Crystal & Symmetry & System & Functional & Distance between the Be-Te neighbours that the load stretches most (at 12.5% tensile strain) [Å] & Distance between the Be-Te neighbours that the load stretches most (at 15% tensile strain) [Å] \\
\hline
BeTe & F-43m, no. 216 & in tension along [111], other stresses relaxed & r2SCAN & 2.773 & 2.885 \\